Task: estimate the DFT-PBEsol result for neutral nitrogen at an interstitial site (N_i) in MgZn2-type ZrRe2 (periodic cell with 36 atoms) (remark: doubtful: the average over energy may be far from the value at the Fermi level itself, and can even change the other way).
Answer: density of states within about 0.4 eV of the Fermi level 0.871 states/eV per atom

Q: What does DFT-r2SCAN give for Li substituting for Ge in GeSb2Te4 in R-3m (1 in 4)?
A: The density of states within about 0.4 eV of the Fermi level is 0.413 states/eV per atom.

Task: estimate the DFT-PBE result for B1 titanium(IV) carbide.
Answer: density of states within about 0.4 eV of the Fermi level 0.153 states/eV per atom

Task: estimate the r2SCAN+D3(BJ)-ATM result for an antimony atom occupying a tungsten lattice site (Sb_W) in HfWO4 in Cmmm (12.5% Sb-doped, -1% (001) epitaxial strain ({001} in tetragonal indexing)).
Answer: density of states within about 0.4 eV of the Fermi level 0.488 states/eV per atom

Q: What does DFT-PBEsol give for AgPtAu in C2/c?
A: The density of states within about 0.4 eV of the Fermi level is 0.488 states/eV per atom and the energy of mixing from Ag2Au and Pt2Au in the C2/c structure is -1.228 meV/atom.

Q: What does SCAN give for Hf4ZrC5 in R-3m?
A: The density of states within about 0.4 eV of the Fermi level is 0.128 states/eV per atom.

Task: estimate the DFT-PBEsol result for a neutral W interstitial in WCoSi4 in P4/mmm (24-atom cell).
Answer: density of states within about 0.4 eV of the Fermi level 0.377 states/eV per atom

Q: What does DFT-r2SCAN give for a silicon atom occupying an arsenic lattice site (Si_As) in Nb2AsP in Imm2 (site fraction 1/9)?
A: The density of states within about 0.4 eV of the Fermi level is 0.344 states/eV per atom.

Q: What does vdW-DF-cx give for a neutral nitrogen interstitial (N_i) in θ-tantalum(III) nitride (periodic cell with 36 atoms)?
A: The density of states within about 0.4 eV of the Fermi level is 0.108 states/eV per atom.

Task: estimate the DFT-PBEsol result for Sr2Ag5Zn5 in P6mm (remark: doubtful).
Answer: density of states within about 0.4 eV of the Fermi level 0.488 states/eV per atom

Task: estimate the DFT-PBEsol result for a zirconium atom occupying a niobium lattice site (Zr_Nb) in rock salt columbium carbide in Fm-3m (site fraction 1/16).
Answer: density of states within about 0.4 eV of the Fermi level 0.357 states/eV per atom

Q: What does DFT-PBE give for a neutral vacancy on the selenium sublattice (V_Se) in sudovikovite (platinum(IV) selenide) (27-atom supercell at +1.6% (0001) epitaxial strain)?
A: The density of states within about 0.4 eV of the Fermi level is 0.354 states/eV per atom.

Q: What does DFT-r2SCAN give for a lead atom occupying a zirconium lattice site (Pb_Zr) in HfZrN2 in P4/mmm (biaxial ε∥ = +1% on (001), 12.5% Pb)?
A: The density of states within about 0.4 eV of the Fermi level is 0.289 states/eV per atom.

Q: What does DFT (LDA) give for FePtSb in P-62m?
A: The density of states within about 0.4 eV of the Fermi level is 1.211 states/eV per atom, the spin polarisation near the Fermi level is -60.89 % and the largest spin moment on one atom is 2.451 μB.

Task: estimate the DFT-r2SCAN result for a neutral vacancy on the germanium sublattice (V_Ge) in A15 Mo3Ge (periodic cell with 32 atoms).
Answer: density of states within about 0.4 eV of the Fermi level 0.460 states/eV per atom

Task: estimate the DFT-PBEsol result for a strontium atom occupying a barium lattice site (Sr_Ba) in BaHfCCl in R3m (x_Sr = 25%).
Answer: density of states within about 0.4 eV of the Fermi level 0.384 states/eV per atom

Task: estimate the DFT-PBE result for neutral lithium at an interstitial site (Li_i) in Ti3AlN4 in P3m1 (periodic cell with 32 atoms).
Answer: density of states within about 0.4 eV of the Fermi level 0.505 states/eV per atom

Task: estimate the SCAN result for W substituting for Ti in ZrTiSi4 in F222 (16.7% W).
Answer: density of states within about 0.4 eV of the Fermi level 0.306 states/eV per atom

Q: What does DFT-PBEsol give for neutral platinum on the tellurium site (Pt_Te) in moncheite (platinum ditelluride) (periodic cell with 27 atoms)?
A: The density of states within about 0.4 eV of the Fermi level is 0.363 states/eV per atom.

Q: What does DFT-PBEsol give for NbTiN2 in P4/mmm?
A: The density of states within about 0.4 eV of the Fermi level is 0.443 states/eV per atom.

Q: What does DFT (LDA) give for Ti2RuNiSi2 in R-3m?
A: The density of states within about 0.4 eV of the Fermi level is 0.610 states/eV per atom.

Task: estimate the DFT (LDA) result for romarchite (tin(II) oxide).
Answer: density of states within about 0.4 eV of the Fermi level 0.043 states/eV per atom

Task: estimate the DFT-r2SCAN result for TiGeSi in C2/c.
Answer: density of states within about 0.4 eV of the Fermi level 0.338 states/eV per atom

Q: What does DFT (LDA) give for a neutral vacancy on the titanium sublattice (v_Ti) (site 1 of 2) in Ti4VCrC4 in C2/m (periodic cell with 30 atoms)?
A: The density of states within about 0.4 eV of the Fermi level is 0.553 states/eV per atom.

Task: estimate the DFT-PBEsol result for BaFe2S3 in Cmcm.
Answer: density of states within about 0.4 eV of the Fermi level 0.615 states/eV per atom

Task: estimate the DFT-PBEsol result for a tellurium atom occupying a bromine lattice site (Te_Br) in RuIrBr6 in P-31m (site fraction 1/18).
Answer: density of states within about 0.4 eV of the Fermi level 0.488 states/eV per atom

Task: estimate the DFT (LDA) result for a bismuth atom occupying a niobium lattice site (Bi_Nb) (site 1 of 2) in ZrTaNb2N4 in P3m1 (1-in-8 doping, with -2.4% equibiaxial strain parallel to (0001)).
Answer: density of states within about 0.4 eV of the Fermi level 0.242 states/eV per atom

Q: What does DFT-r2SCAN give for Ti substituting for Zr in ZrTe in P-6m2 (25% Ti)?
A: The density of states within about 0.4 eV of the Fermi level is 0.310 states/eV per atom.

Q: What does AM05 give for neutral nitrogen at an interstitial site (N_i) in TiMo2CrB4 in Amm2 (periodic cell with 24 atoms)?
A: The density of states within about 0.4 eV of the Fermi level is 0.510 states/eV per atom, the net spin moment of the cell is 0.001 μB and the largest spin moment on one atom is 0.001 μB.

Task: estimate the DFT-PBE result for an oxygen atom occupying a nitrogen lattice site (O_N) in TaNbCN in Pmm2 (x_O = 12.5%).
Answer: density of states within about 0.4 eV of the Fermi level 0.492 states/eV per atom

Task: estimate the DFT (LDA) result for a fluorine atom occupying a nitrogen lattice site (F_N) (next to 6 Ti) in Ti3HfCN3 in P4/mmm (site fraction 1/12).
Answer: density of states within about 0.4 eV of the Fermi level 0.372 states/eV per atom

Q: What does WC give for HfZrTiN3 in P3m1?
A: The density of states within about 0.4 eV of the Fermi level is 0.345 states/eV per atom.